Formula	Space group	Functional	Result
trigonal CaCu2S2	P-3m1	r2SCAN+rVV10	εs 12.1
rhombohedral La2CeO5	R-3m	DFT (r2SCAN)	shear elastic modulus 54 GPa; elastic modulus 143 GPa